Task: estimate the r²SCAN+rVV10 result for orthorhombic SnCu$_2$BaSe$_4$ (space group #40).
Answer: average on-site IFC (Ba) 63 N/m, average on-site IFC (Cu) 56 N/m, average on-site IFC (Sn) 183 N/m and average on-site IFC (Se) 109 N/m

Task: estimate the r2SCAN result for orthorhombic AlAu (space group #62).
Answer: average on-site IFC (Au) 104 N/m and average on-site IFC (Al) 100 N/m

Q: What does r²SCAN+rVV10 give for monoclinic As$_2$Te$_5$ (space group #12)?
A: The average on-site IFC (As) is 97 N/m and the average on-site IFC (Te) is 76 N/m.

Q: What does r2SCAN give for rhombohedral Ti$_2$ZnMgO$_6$ (space group #146)?
A: The average on-site IFC (Mg) is 155 N/m, the average on-site IFC (Zn) is 132 N/m, the average on-site IFC (Ti) is 390 N/m and the average on-site IFC (O) is 215 N/m.

Q: What does r2SCAN give for YHf2F11 (space group Ibam)?
A: The average on-site IFC (Y) is 240 N/m, the average on-site IFC (Hf) is 496 N/m and the average on-site IFC (F) is 133 N/m.

Task: estimate the r2SCAN result for PbSO3 (space group P21/m).
Answer: average on-site IFC (Pb) 66 N/m, average on-site IFC (S) 694 N/m and average on-site IFC (O) 250 N/m

Task: estimate the r2SCAN result for triclinic Ba$_2$PN$_3$ (space group #2).
Answer: average on-site IFC (Ba) 91 N/m, average on-site IFC (P) 632 N/m and average on-site IFC (N) 254 N/m

Q: What does r²SCAN+rVV10 give for tetragonal BeLi$_2$SiTe$_4$ (space group #82)?
A: The average on-site IFC (Li) is 39 N/m, the average on-site IFC (Be) is 96 N/m, the average on-site IFC (Si) is 190 N/m and the average on-site IFC (Te) is 111 N/m.

Q: What does r²SCAN+rVV10 give for rhombohedral TmRbS$_2$ (space group #166)?
A: The average on-site IFC (Rb) is 41 N/m, the average on-site IFC (Tm) is 140 N/m and the average on-site IFC (S) is 103 N/m.

Q: What does r²SCAN+U+rVV10 give for triclinic MnN$_4$H$_{10}$S$_2$O$_8$ (space group #2)?
A: The average on-site IFC (Mn) is 141 N/m, the average on-site IFC (N) is 892 N/m, the average on-site IFC (H) is 263 N/m, the average on-site IFC (S) is 1215 N/m and the average on-site IFC (O) is 348 N/m.

Q: What does r2SCAN give for MgTeO4 (space group P21/c)?
A: The average on-site IFC (Mg) is 158 N/m, the average on-site IFC (Te) is 736 N/m and the average on-site IFC (O) is 255 N/m.

Task: estimate the r2SCAN result for orthorhombic RbHSeO$_4$ (space group #19).
Answer: average on-site IFC (Rb) 33 N/m, average on-site IFC (H) 187 N/m, average on-site IFC (Se) 959 N/m and average on-site IFC (O) 292 N/m

Task: estimate the r2SCAN result for monoclinic NiP$_2$.
Answer: average on-site IFC (Ni) 210 N/m and average on-site IFC (P) 240 N/m

Task: estimate the r2SCAN result for KAsO3 (space group P212121).
Answer: average on-site IFC (K) 33 N/m, average on-site IFC (As) 769 N/m and average on-site IFC (O) 267 N/m

Task: estimate the r2SCAN result for rhombohedral WBa$_3$O$_6$ (space group #148).
Answer: average on-site IFC (Ba) 109 N/m, average on-site IFC (W) 534 N/m and average on-site IFC (O) 163 N/m

Task: estimate the r2SCAN result for cubic Cr$_4$InNiSe$_8$ (space group #216).
Answer: average on-site IFC (Ni) 80 N/m, average on-site IFC (In) 148 N/m, average on-site IFC (Cr) 158 N/m and average on-site IFC (Se) 137 N/m